compound & symmetry & method & DOS within ~0.2 eV of E$_F$ [states/eV per atom] & mean Fermi speed [10⁵ m/s] \\
\hline
intermetallic BaPdHgIn & R3m & r2SCAN & 0.547 & 4.999 \\